| Crystal | Symmetry | Case | Functional | Remark | Result |
|---|---|---|---|---|---|
| bare GaAs(110) | - | band of the antisymmetric deformation of CH3 bonded to Si (mixed with the antisymmetric deformation of CH3 bonded to N; umbrella of CH3 bonded to N; 7 modes per cell) at the reacting site after the step SiMe3(NMe2) → SiMe3* + NMe2*, 1.4 nm² cell | GGA-PBEsol | the product may have lower forms | intensity-weighted mean harmonic frequency 1366 1/cm |
| α-cristobalite SiO₂(101) surface with 4.9 single silanol groups per nm² | - | band of the twist of CH2 bonded to two C (mixed with the bend of CH bonded to two C and Ir; wag of CH2 bonded to two C; 5 modes per cell) at the reacting site after the step O-H* + Ir(EtCp)(cod) → O-Ir(cod)* + EtCpH (cod = 1,5-cyclooctadiene), A_cell = 1.6 nm² | GGA-PBEsol | such values missed their lab check in r2SCAN+rVV10; another conformer than in r2SCAN+rVV10; the product may have lower forms | intensity-weighted mean harmonic frequency 1157 1/cm |
| Ru(0001) with a (2×2) O adlayer at quarter-monolayer coverage in hcp hollows | - | band of the rock of CH3 bonded to N (mixed with the antisymmetric deformation of CH3 bonded to N; the highest in wavenumber of 3 such; 4 modes per cell) at the reacting site after the step Hf(NMe2)4 → Hf(NMe2)3* + NMe2*, A_cell = 1.0 nm² | GGA-PBEsol | such values missed their lab check in r2SCAN+rVV10; the product may have lower forms | intensity-weighted mean harmonic frequency 1209 1/cm |
| wurtzite GaN | P63mc | Cd on Ga's site next to Si on Ga's site, charge 0, C1 symmetry, local vibrational mode: the 8th highest of 10 found about its light atoms, in a phonon gap | r²SCAN | its lab check passed, but had no case like this; the defect has a further local mode, which wasn't calculated | harmonic vibrational frequency 407 1/cm; wavenumber ν̃ in the harmonic approximation (Si-30 replacing Si-28 on the defect's Si site) 401 1/cm |
| bixbyite In2O3 | Ia-3 | Mo on In's site next to interstitial O, charge 0, C1 symmetry, local vibrational mode: the highest of 6 | HSE06 at r²SCAN's lattice | its lab check passed, but had no case like this | harmonic vibrational frequency 831 1/cm |
| zinc-blende ZnS(110), with one H2S for each top Zn, a third of them split into SH and H | - | band of the S-H stretch of weakly hydrogen-bonded SH2 bonded to Zn (the highest in wavenumber of 4 such; one mode per cell), 1.2 nm² cell | rev-vdW-DF2 | - | harmonic frequency 2331 1/cm |
| H-terminated Si(110) (apart from the reaction site) | - | band of the P-H stretch of PH2 bonded to Ge (2 modes per cell) at the reacting site after the step PH3(g) → PH2* + H* (at two bonded surface atoms (bare Ge and bare Ge)), A_cell = 1.3 nm² | r²SCAN+rVV10 | the product may have lower forms | intensity-weighted mean harmonic frequency 2382 1/cm; fundamental frequency in the Morse oscillator model 2291 1/cm; harmonic wavenumber ν̃ of the deuterated analogue (D instead of H) 1709 1/cm |
| amorphous InGaZnO₄ with a surface OH density of 6.9 nm⁻² | - | band of the Ga-O stretch of OH bonded to Ga and In (one mode per cell) at the reacting site after the step O-MoO2Cl* + H2O → O-MoO2(OH)* + HCl (earlier: MoO2Cl2 binds at O-H and loses Cl as HCl), A_cell = 1.2 nm² | rev-vdW-DF2 | such values missed their lab check in r2SCAN+rVV10; one small patch, and a learned potential made the glass; the product may have lower forms | harmonic frequency 517 1/cm |
| β-Si₃N₄(0001) with NH₂ and NH coverages of 6.0 and 6.0 nm⁻² | - | band of the antisymmetric N-H stretch of NH2 bonded to Si (one mode per cell) at the reacting site after the step N-H* + HfBr4 → N-HfBr3* + HBr, A_cell = 1.5 nm² | rev-vdW-DF2 | such values missed their lab check in r2SCAN+rVV10; the product may have lower forms | harmonic frequency 3483 1/cm |
| bare Ir(111) | - | band of the Ir-H stretch of IrH bonded to 9 Ir (one mode per cell) at the reacting site before the step Cl* + H* → HCl (earlier: HCl dissociates at a bond to H), 1.0 nm² cell | GGA-PBEsol | such values missed their lab check in r2SCAN+rVV10 | harmonic frequency 2174 1/cm |
| otherwise clean Si0.25Ge0.75(001)-2×1 | - | loss peak (mostly the Si-H stretch of SiH bonded to two Ge and Si) in the infrared difference spectrum (after less before, reacting groups only, field normal to the surface, 20 cm-1 line width) of the step Cl* + H* → HCl(g) (at neighbouring atoms of two dimers in one row (Si-Cl and Si-H)), A_cell = 2.5 nm² | r²SCAN+rVV10 | the product may have lower forms | harmonic frequency 2171 1/cm |
| Mo(110) with no preadsorbed species | - | band of the in-plane vibration of H bonded to three Mo (mixed with the up-and-down vibration of H bonded to three Mo; 2 modes per cell) at the reacting site before the step Me* + H* → CH4 (earlier: CH4 dissociates at a bond to H), A_cell = 1.1 nm² | r²SCAN+rVV10 | such values missed their lab check in r2SCAN+rVV10 | intensity-weighted mean harmonic frequency 851 1/cm; harmonic wavenumber ν̃ of the deuterated analogue (D instead of H) 603 1/cm |
| clean (1̄11) surface of ZrO₂ in the monoclinic phase | - | band of the skeletal bend at N bonded to two C and two Zr (mixed with the antisymmetric Zr-N stretch of N bonded to two C and two Zr; skeletal bend at Zr bonded to N and six O; the lower in wavenumber of 2 such; one mode per cell) at the reacting site after the step SiMe3(NMe2) → SiMe3* + NMe2*, A_cell = 1.3 nm² | r²SCAN+rVV10 | such values missed their lab check in r2SCAN+rVV10; the product may have lower forms; less sure, as it couples to atoms that were held | harmonic frequency 374 1/cm; harmonic wavenumber ν̃ of the deuterated analogue (D instead of H) 344 1/cm |
| diamond (carbon) | - | point defect Nᵢ, charge -1, C2v symmetry, local vibrational mode: the highest of 2, mainly a stretch of C-N | r²SCAN | - | harmonic vibrational frequency 1868 1/cm; localised-mode wavenumber in the harmonic approximation for ¹⁵N rather than ¹⁴N on the defect's N site 1843 1/cm; harmonic LVM frequency ω with ¹³C instead of ¹²C at one C neighbor 1.27 Å from the defect N atom 1827 1/cm |
| corundum (aluminum oxide) | - | Mg_Al–N_O center, charge +2, C1 symmetry, local vibrational mode: the only one | HSE06 at r²SCAN's lattice | its lab check passed, but had no case like this; may lie within the host's longitudinal optical band | harmonic vibrational frequency 977 1/cm |
| α-beryllia | - | B_Be–Hᵢ center, charge -4, C1 symmetry, local vibrational mode: the 2nd highest of 2, a bend or wag of H across its bond to B | HSE06 at r²SCAN's lattice | the structure may be metastable in r2SCAN | harmonic vibrational frequency 1218 1/cm |
| 4H-silicon carbide | #186 | vanadium dopant on a silicon site adjacent to interstitial carbon, 4H polytype, charge +2, Cs symmetry, local vibrational mode: the 3rd highest of 3 found about its light atoms, mostly of atoms other than the defect's C, in a phonon gap | RPBE at r²SCAN's lattice | its lab check passed, but had no case like this; further local modes may be missing | harmonic vibrational frequency 638 1/cm |
| zinc-blende cadmium telluride | - | In_Cd–Hᵢ center, charge 0, C3v symmetry, local vibrational mode: the 3rd highest of 3, mostly of atoms other than the defect's H, 2-fold degenerate | PBEsol at r²SCAN's lattice | may lie within the host's longitudinal optical band | harmonic wavenumber for a supercell of 64 lattice sites with single-k-point sampling 161 1/cm |
| bare Rh(111) | - | band of the symmetric Rh-N stretch of NH bonded to N and two Rh (mixed with the skeletal bend at NH bonded to N and two Rh; skeletal bend at Rh bonded to N and 9 Rh; one mode per cell) at the reacting site after the step N2H4 → NHNH2* + H* (N2H4 dissociates at a bond to H), 1.0 nm² cell | GGA-PBEsol | such values missed their lab check in r2SCAN+rVV10; the product may have lower forms | harmonic frequency 505 1/cm |
| W(110) with no preadsorbed species | - | band of the wag of CH2 bonded to C and S (mixed with the rock of CH3 bonded to C; one mode per cell) at the reacting site after the step EtSH → SEt* + H* (EtSH dissociates at a bond to H), A_cell = 1.1 nm² | GGA-PBEsol | such values missed their lab check in r2SCAN+rVV10; the product may have lower forms | harmonic frequency 1181 1/cm |
| 2H-MoS2 | P63/mmc | N on S's site next to W on Mo's site, 2H polytype, at the measured lattice, charge 0, Cs symmetry, local vibrational mode: the 2nd highest of 3 | HSE | - | harmonic vibrational frequency 581 1/cm |
| hexagonal lanthana | #164 | Ge_La–Oᵢ center, charge -1, C1 but nearly Cs symmetry, local vibrational mode: the 3rd highest of 5, mostly of atoms other than the defect's O | HSE06 at r²SCAN's lattice | its lab check passed, but had no case like this; the structure may be metastable in r2SCAN; the structure changed as it relaxed | harmonic vibrational frequency 661 1/cm |
| zinc-blende indium(III) phosphide | #216 | Cd_In–Si_In center, charge 0, Cs symmetry, local vibrational mode: the 2nd highest of 8 found about its light atoms | PBEsol at r²SCAN's lattice | further local modes may be missing | harmonic wavenumber for a supercell of 64 lattice sites with single-k-point sampling 400 1/cm |
| hydroxylated m-HfO₂(1̄11) surface (OH coverage: 2.3 nm⁻² terminal, 2.3 nm⁻² bridging) | - | band of the Hf-O stretch of OH bonded to two Hf (mixed with the bend of OH bonded to two Hf; antisymmetric Hf-O stretch of O bonded to four Hf; the higher in wavenumber of 2 such; one mode per cell) at the reacting site after the step O-HfCl3* + H2O → O-HfCl2(OH)* + HCl (earlier: HfCl4 binds at O-H and loses Cl as HCl), A_cell = 1.3 nm² | rev-vdW-DF2 | such values missed their lab check in r2SCAN+rVV10; the product may have lower forms | harmonic frequency 593 1/cm |
| HfSiO4 | I41/amd | P on Si's site next to a vacancy of O, charge -3, C1 symmetry, local vibrational mode: the only one, mainly a stretch of O-P, in a phonon gap | HSE06 at r²SCAN's lattice | its lab check passed, but had no case like this; may lie within the host's longitudinal optical band | harmonic vibrational frequency 722 1/cm |
| AlN(101̄0), clean surface | - | band of the symmetric N-C stretch of CH3 bonded to N (the lower in wavenumber of 2 such; one mode per cell) at the reacting site after the step Hf(NMe2)4 → Hf(NMe2)3* + NMe2*, A_cell = 0.9 nm² | HSE06-D3(BJ) | the product may have lower forms | harmonic frequency 932 1/cm |
| diamond-cubic Ge | Fd-3m | Mg on Ge's site, at the measured lattice, charge -2, Td symmetry, local vibrational mode: the only one, 3-fold degenerate | RPBE | the cell may be too small | harmonic wavenumber for a supercell of 64 lattice sites with single-k-point sampling 381 1/cm |
| cubic Y2O3 | Ia-3 | N on O's site next to a vacancy of Y, charge +4, C1 symmetry, local vibrational mode: the 2nd highest of 6 | r²SCAN | its lab check passed, but had no case like this | harmonic vibrational frequency 1356 1/cm; localised-mode wavenumber in the harmonic approximation for ¹⁵N rather than ¹⁴N on the defect's N site 1324 1/cm |
| Al(111) with no preadsorbed species | - | band of the Mo-C stretch of C bonded to Mo and O (one mode per cell) at the reacting site after the step Mo(CO)6 → Mo(CO)5* + CO*, A_cell = 1.1 nm² | r²SCAN+rVV10 | such values missed their lab check in r2SCAN+rVV10; the product may have lower forms | harmonic frequency 407 1/cm |